According to HSE06, Ca2SrTe3 [P-3m1] has an average volume per atom of 34.1 Å³/atom.
At the MACE-MPA-0 (machine-learned potential) level, Ga2S4Sb [I4/m] shows an average volume per atom of 25.5 Å³/atom.
According to r2SCAN, SrZn2GaPb [Fmm2] has an average volume per atom of 23.1 Å³/atom.
At the vdW-DF2 level, Cd3MgS2Se2 [C2/m] shows an average volume per atom of 23.5 Å³/atom.